Calculations on Y2HfZrN2O4 [C2] with DFT (PBEsol) yield a lowest zone-center optical phonon frequency (negative if imaginary) of 69.84 1/cm, an orientationally averaged electronic relative permittivity εr,∞ of 6.100 and a mean long-wavelength refractive index of 2.470.